Simulation summary

YNiP (P63/mmc), P_Ni⁰, 36-atom supercell, referenced to the pure elements
functional: MACE-MPA-0 (machine-learned potential)
defect formation energy: 1.0 eV

GeSi2 (I41/amd), v_Ge⁰, Ge-rich limit, 30-atom supercell
functional: r²SCAN+rVV10
remark: doubtful: it includes the strain energy of another functional's geometry
defect formation energy: 4.0 eV

TaMo3 (P4/mmm), neutral Ta-on-Mo antisite (site 2 of 4), 32-atom cell, Mo-rich
functional: HSE
remark: doubtful: it includes the strain energy of another functional's geometry
defect formation energy: -0.1 eV

Ta3Nb5P8 (P1), v_Nb⁰ (site 1 of 3), 32-atom supercell, referenced to the pure elements
functional: LDA
remark: doubtful: it includes the strain energy of another functional's geometry
defect formation energy: 5.0 eV

VIrCoGa (F-43m), Va_V⁰, 32-atom supercell, referenced to the pure elements
functional: GGA-PBEsol
defect formation energy: 1.9 eV

LiTl2TiCl6 (R-3), v_Tl⁰, 40-atom supercell, referenced to the pure elements
functional: LDA
remark: doubtful: it includes the strain energy of another functional's geometry
defect formation energy: 1.0 eV

Hf3PtSe8 (C2/m), neutral Hf vacancy (site 1 of 2), 36-atom cell, from the pure elements
functional: MACE-MPA-0+D3(BJ) (machine-learned potential)
defect formation energy: 5.8 eV

InAlSe3 (Cmc21), neutral Se-on-Al antisite, 30-atom cell, from the pure elements
functional: r²SCAN+D3(BJ)
defect formation energy: 3.8 eV

Sr2MnAsO6 (I4/m), neutral Mn vacancy, 40-atom cell, from the pure elements
functional: r²SCAN
defect formation energy: 4.9 eV

EuZn (P4/mmm), neutral Eu-on-Zn antisite, 32-atom cell, Zn-rich
functional: GGA-PBEsol
defect formation energy: 1.7 eV

BaPtAuAs2 (P4/nmm), N_i⁰, 30-atom supercell, referenced to the pure elements
functional: r²SCAN
defect formation energy: 2.1 eV

Sc2IrNi3 (R-3m), v_Ni⁰, 24-atom supercell, referenced to the pure elements
functional: LDA
remark: doubtful: it includes the strain energy of another functional's geometry
defect formation energy: 2.5 eV

Sr2ZnGa3Al4 (P-4m2), Ga_Al⁰ (site 1 of 3), 40-atom supercell, referenced to the pure elements
functional: GGA-PBEsol
defect formation energy: -0.1 eV

Sc2Ni3Sn2 (R3m), v_Ni⁰ (8-fold site), 28-atom supercell, referenced to the pure elements
functional: GAM
remark: doubtful: it includes the strain energy of another functional's geometry
defect formation energy: 1.4 eV

double perovskite Sr2CoNbO6 (Fm-3m), Co_Nb⁰, 40-atom supercell, referenced to the pure elements
functional: r²SCAN+rVV10
defect formation energy: 9.2 eV

SrAsH (R3m), neutral O interstitial, 48-atom cell, from the pure elements
functional: r²SCAN
defect formation energy: -2.2 eV

MnGaGe (I4/mmm), v_Ge⁰, 30-atom supercell, referenced to the pure elements
functional: r²SCAN
defect formation energy: 1.4 eV

ZrPd6Zn (P4/mmm), v_Zr⁰, 32-atom supercell, referenced to the pure elements
functional: GGA-PBEsol
defect formation energy: 5.4 eV

ZrWMo2S8 (P-6m2), neutral S vacancy (site 2 of 4), 36-atom cell, from the pure elements
functional: r²SCAN+SOC
remark: doubtful: it includes the strain energy of another functional's geometry
defect formation energy: 3.6 eV

VRu2Zn (Fm-3m), Va_V⁰, 32-atom supercell, referenced to the pure elements
functional: N12
remark: doubtful: it includes the strain energy of another functional's geometry
defect formation energy: 4.1 eV

Ti5Te8 (C2/m), v_Te⁰ (site 2 of 3), Te-rich limit, 26-atom supercell
functional: r²SCAN
defect formation energy: 2.7 eV

CsSrBiBr6 (P312), neutral Bi-on-Br antisite, 27-atom cell, from the pure elements
functional: HSE
defect formation energy: 3.5 eV

Si4Ge3Sn (Cmm2), v_Sn⁰, 32-atom supercell, referenced to the pure elements
functional: rSCAN
remark: doubtful: it includes the strain energy of another functional's geometry
defect formation energy: 3.0 eV

ZrIr2Cu (P4/mmm), v_Cu⁰, 32-atom supercell, referenced to the pure elements
functional: r²SCAN
defect formation energy: 1.9 eV

CsPbIrH6 (P3m1), neutral Pb vacancy, 72-atom cell, from the pure elements
functional: r²SCAN+rVV10
defect formation energy: 2.2 eV

Cs2Ag2ZrS3Se (P1), Zr_Ag⁰ (site 2 of 2), 36-atom supercell, referenced to the pure elements
functional: HSE
remark: doubtful: it includes the strain energy of another functional's geometry
defect formation energy: -0.1 eV

PbSnSSe (P21/m), Pb_i⁰, 32-atom supercell, referenced to the pure elements
functional: PET-OMat-S (machine-learned potential)
defect formation energy: 2.1 eV

Zn2SnSiN4 (I-4), neutral Zn-on-Si antisite, 40-atom cell, from the pure elements
functional: GGA-PBEsol
remark: doubtful
defect formation energy: 6.1 eV

Rb2PdF5 (P4/mmm), neutral F vacancy (6-fold site), 32-atom cell, from the pure elements
functional: LDA
defect formation energy: 3.1 eV

PtNi6AgAl8 (Cmmm), v_Ni⁰ (site 3 of 3), 32-atom supercell, referenced to the pure elements
functional: r²SCAN
defect formation energy: 1.2 eV

Bi5SbS4Te5 (P1), v_Bi⁰ (site 2 of 5), 30-atom supercell, referenced to the pure elements
functional: PET-OMAD-S+D3(BJ) (machine-learned potential)
defect formation energy: 1.9 eV

Ti4InGeC2 (P-6m2), neutral Ti vacancy (site 1 of 2), 32-atom cell, from the pure elements
functional: r²SCAN+rVV10
defect formation energy: 4.9 eV